First-principles data

Within r²SCAN+rVV10, a C atom (in C2H6Ga; bonded to 3 H and Ga, and to Al of the surface) of reacted GaMe3 (split into C2H6Ga (on Al and F) and CH3 (on Al)) on AlN(0001), with three F for every four top Al atoms (coverage 1.00 per nm²) (remark: the slab has an unscreened polarization field; other products may be lower) is found to have a C-H bond length (min) of 1.09 Å, a length of the longest carbon–hydrogen bond of 1.11 Å, a d(C–Ga) of 1.96 Å, a distance from adsorbate C to the bonded surface Al atom of 2.35 Å and a vertical offset Δz from the highest non-H atom of the pre-adsorption surface of 0.5 Å. Within r²SCAN+rVV10, a C atom (in C6H18N3Ti; bonded to 3 H and N; one of 6 alike) of the adsorbed product of the step Ge-H* + Ti(NMe2)4 → Ge-Ti(NMe2)3* + HNMe2 on germanium (100) surface in the 2×1 reconstruction with one hydrogen atom bonded to each dimer atom (adsorbate coverage of 0.78 per nm²) (remark: the product may have lower forms) is found to have a C-H bond length (min) of 1.09 Å, a length of the longest carbon–hydrogen bond of 1.10 Å, a d(C–N) of 1.44 Å and a vertical offset Δz from the highest non-H atom of the pre-adsorption surface of 4.8 Å.